Computed values

| Compound | Symmetry | Case | Method | Result |
|---|---|---|---|---|
| CsYH₄ | P4/mbm, no. 127 | - | r²SCAN | density 3.02 g/cm³; energy above competing phases 199 meV/atom; cohesive energy 2.72 eV/atom |
| V₂W₂O₁₁ | C2/m, no. 12 | - | r2SCAN+rVV10 | volume 13 Å³ per atom |
| Ti₂AgC | P6₃/mmc, no. 194 | - | r²SCAN | volume 14 Å³ per atom |
| CsIn4As3Se2 | P42/mmc | - | r2SCAN+rVV10 | density 5.39 g/cm³; energy above competing phases 22 meV/atom; cohesive energy 3.25 eV/atom |
| KThCuPo₃ | Cmcm, no. 63 | (010) slab | r2SCAN+rVV10 | ionization potential 3.2 eV |
| TiRhSi | Pnma | (102) surface | r²SCAN | work function 4.0 eV |
| Ta₂FeOsAl₂ | C2/m, no. 12 | (110) slab | r²SCAN | surface energy 2.5 J/m² |
| CuGeO3 | C2/m | - | r2SCAN+U | net moment 0.0 μB per atom |